First-principles data

formula & symmetry & theory & result \\
\hline
tetragonal BeI2 & I-42d, no. 122 & HSE06 & calculated smallest direct band-gap energy Eg,dir 4.67 eV \\
monoclinic TlCr5Te8 & C2/m, no. 12 & r2SCAN & cell volume per atom 27.2 Å^3/atom \\